DFT results

formula	symmetry	system	method	remark	result
alpha-quartz SiO2	-	substitutional Zn impurity at the Si site (Zn_Si), net spin 2 μB at charge +2 and 1 μB at charge +1	DD-r2SCAN	it has rearranged away from the named sites; the same atoms are lower as another defect; the spin is unsure; such barriers missed their lab check, and real ones can be far lower	classical capture barrier from the configuration-coordinate curves (hole capture at charge +1) 0.04 eV; Marcus capture barrier (hole capture at charge +1) 0.01 eV
baddeleyite (ZrO2)	-	substitutional Mo impurity at the Zr site (Mo_Zr), net spin 1 μB at charge +1 and 2 μB at charge 0	DD-r2SCAN	from an extrapolated curve; such barriers missed their lab check, and real ones can be far lower	classical capture barrier from the configuration-coordinate curves (electron capture at charge +1) 0.95 eV
monoclinic HfO2	P2_1/c	Nb–vacancy complex (Nb_Hf–V_O), on the O site with 3 Hf neighbours at a mean 2.08 Å, net spin 1 μB at charge -2 and 2 μB at charge -3, in a metastable form at charge -2	HISS	a lower electronic state was found; the spin is unsure; the carrier changes its orbital on the way; such barriers missed their lab check, and real ones can be far lower	classical capture barrier from the configuration-coordinate curves (electron capture at charge -2) 0.05 eV; Marcus capture barrier (electron capture at charge -2) 0.04 eV
diamond cubic Si	-	substitutional Ta (Ta_Si), net spin 1 μB at charge 0 and 2 μB at charge -1	DD-r2SCAN	such barriers missed their lab check, and real ones can be far lower	classical capture barrier from the configuration-coordinate curves (electron capture at charge 0) 1.32 eV; Marcus capture barrier (electron capture at charge 0) 1.20 eV
beta-Si3N4	-	N antisite on the Si site (N_Si), net spin 1 μB at charge -2 and 0 μB at charge -3	r²SCAN	the carrier changes its orbital on the way; such barriers missed their lab check, and real ones can be far lower	classical capture barrier from the configuration-coordinate curves (electron capture at charge -2) 0.00 eV; Marcus capture barrier (electron capture at charge -2) 0.00 eV; Marcus capture barrier (hole capture at charge -3) 0.36 eV
A-La2O3	-	La vacancy (V_La), net spin 1 μB at charge -2 and 0 μB at charge -3	DD-r2SCAN	one charge is never the lowest (negative U); such barriers missed their lab check, and real ones can be far lower	classical capture barrier from the configuration-coordinate curves (electron capture at charge -2) 1.26 eV
InGaZnO4	P2/m	Li on Zn's site next to a vacancy of O, with its cations ordered, on the O site with 3 In + 1 Zn neighbours at a mean 2.12 Å, net spin 1 μB at charge 0 and 0 μB at charge -1	HSE06	one charge is never the lowest (negative U); such barriers missed their lab check, and real ones can be far lower	classical capture barrier from the configuration-coordinate curves (electron capture at charge 0) 0.15 eV; Marcus capture barrier (electron capture at charge 0) 0.15 eV; classical capture barrier from the configuration-coordinate curves (hole capture at charge -1) 0.98 eV; Marcus capture barrier (hole capture at charge -1) 1.13 eV
4H-SiC	-	substitutional Re impurity at the Si site (Re_Si), on the quasi-cubic site of Si, net spin 1 μB at charge +2 and 2 μB at charge +1	r²SCAN	one charge would lose its carrier to a band; such barriers missed their lab check, and real ones can be far lower	classical capture barrier from the configuration-coordinate curves (hole capture at charge +1) 0.10 eV; Marcus capture barrier (hole capture at charge +1) 0.10 eV
wurtzite GaN	P63mc	K on Ga's site, net spin 1 μB at charge -1 and 0 μB at charge -2	HISS	such barriers missed their lab check, and real ones can be far lower	classical capture barrier from the configuration-coordinate curves (electron capture at charge -1) 0.48 eV; Marcus capture barrier (electron capture at charge -1) 0.53 eV; Marcus capture barrier (hole capture at charge -2) 0.50 eV
β-Ga2O3	-	O vacancy (V_O), on the O site with 4 Ga neighbours at a mean 2.01 Å, net spin 0 μB at charge +2 and 1 μB at charge +1, in a metastable form at charge +1	HISS	one charge is never the lowest (negative U); the host also self-traps holes; such barriers missed their lab check, and real ones can be far lower	classical capture barrier from the configuration-coordinate curves (hole capture at charge +1) 2.08 eV
α-Al2O3	R-3c	substitutional Sb impurity at the Al site (Sb_Al), net spin 0 μB at charge +2 and 1 μB at charge +1	HSE06	one charge is never the lowest (negative U); from an extrapolated curve; such barriers missed their lab check, and real ones can be far lower	classical capture barrier from the configuration-coordinate curves (electron capture at charge +2) 0.50 eV
ZrHfO4	Pc	substitutional Y impurity at the Hf site (Y_Hf), net spin 2 μB at charge +1 and 1 μB at charge 0, in a metastable form at charge 0	HSE06	the same atoms are lower as another defect; the host also self-traps holes; from an extrapolated curve; such barriers missed their lab check, and real ones can be far lower	classical capture barrier from the configuration-coordinate curves (hole capture at charge 0) 0.07 eV; Marcus capture barrier (hole capture at charge 0) 0.09 eV